DFT results

Formula & Method & Remark & Result & experiment \\
\hline
vacancy-ordered double perovskite Cs$_2$ZrCl$_6$(111) with a fcc Pt(111) overlayer & r2SCAN+rVV10 & this method failed a lab check: work of separation & work per unit area to separate the interface into two free surfaces 0.462 J/m² & - \\
cubic ZrN(100) contact on cubic GaN(100) & r2SCAN+rVV10 with HSE06 band edges & this method failed a lab check: a barrier's change between two metals on one substrate & n-SBH 1.05 eV; p-SBH 1.95 eV & - \\
P63/mmc Os(10-11) on 4H SiC(11-20) & r2SCAN+rVV10 with HSE06 band edges & this method failed a lab check: a barrier's change between two metals on one substrate & n-SBH 1.91 eV; p-SBH 1.23 eV & - \\
hexagonal ZnO(11$\bar{2}$0) with a hexagonal Ti(0001) overlayer & r2SCAN+rVV10 & - & shortest film–substrate distance 1.94 Å; interfacial dipole 0.226 eV & - \\
cubic CaS(100) with an orthorhombic YGe(111) overlayer & r2SCAN+rVV10 & - & shortest film–substrate distance 2.81 Å; interfacial dipole 1.03 eV & - \\
hexagonal ZnO(10$\bar{1}$0) with a monoclinic ZnSiO$_3$(110) overlayer & r2SCAN+rVV10 & - & work per unit area to separate the interface into two free surfaces 1.22 J/m²; shortest film–substrate distance 1.91 Å; interfacial dipole 0.559 eV & - \\
tetragonal ZrO$_2$(001) with a PbFCl-type NdOCl(001) overlayer & r2SCAN+rVV10 & - & work per unit area to separate the interface into two free surfaces 0.237 J/m²; shortest film–substrate distance 2.93 Å; interfacial dipole -0.268 eV & - \\
interface of β-Al$_{0.75}$In$_{0.25}$GaO$_3$ with β-Al$_{1.25}$In$_{0.5}$Ga$_{0.25}$O$_3$ (substrate: β-Al$_{1.25}$In$_{0.5}$Ga$_{0.25}$O$_3$(010)) & a dielectric-dependent hybrid with spin–orbit coupling & this method failed a lab check: barrier for holes & valence band offset (first layer relative to the second layer) 0.191 eV & - \\
interface of Ge with MgSTe (Te fraction 0.0625) (substrate: GaAs(110)) & HSE06 with spin–orbit coupling & this method failed a lab check: barrier for electrons & conduction band offset (second layer relative to the first layer) 0.473 eV & - \\
β-MoTe$_2$(001) with an anti-ThCr2Si2-type La$_2$BiO$_2$(101) overlayer & r2SCAN+rVV10 & - & work per unit area to separate the interface into two free surfaces 0.663 J/m²; shortest film–substrate distance 3.10 Å; contact potential difference Φ(film) − Φ(substrate) -2.99 eV & - \\
Na(110)/Sn-terminated 211 MAX-structured Zr$_2$SnC(0001) & r2SCAN+rVV10 & - & reversible work per unit area to separate the interface into two free surfaces 1.65 J/m²; W$_{ad}$ (capped at 2γ_metal) 0.526 J/m²; equilibrium wetting angle θ$_{eq}$ 0 degrees; metal–substrate distance 2.53 Å & - \\
WC-type TaC & r²SCAN & - & theoretical density 13.87 g/cm^3; E$_{coh}$ 8.05 eV atom⁻¹; N(E$_F$) 0.406 per eV per atom & TaC (NaCl-type, Fm-3m): cohesive energy 8.485 eV per atom; TaC (cubic, Fm-3m): density 14.65 g/cm³ (single crystal, 298 K) \\
trigonal BaMg$_2$Bi$_2$(0001) with a cubic CaS(100) overlayer & r2SCAN+rVV10 & - & work per unit area to separate the interface into two free surfaces 0.823 J/m²; shortest film–substrate distance 2.55 Å; interfacial dipole -1.00 eV & - \\
cubic ZnSe(100) with a cubic NaBr(100) overlayer, fit 2 & r2SCAN+rVV10 & - & work per unit area to separate the interface into two free surfaces 0.447 J/m²; shortest film–substrate distance 2.93 Å; interfacial dipole -1.11 eV & - \\
cubic CdF$_2$(111) with a hexagonal C(0001) overlayer & r2SCAN+rVV10 & this method failed a lab check: work of separation & work per unit area to separate the interface into two free surfaces 0.326 J/m² & - \\
cubic CsF(100)/rhombohedral LiRhO$_2$(10$\bar{1}$4) interface & r2SCAN+rVV10 with HSE06 band edges & - & valence band offset (film relative to the substrate) -3.50 eV; conduction band offset (film relative to the substrate) 0.465 eV & - \\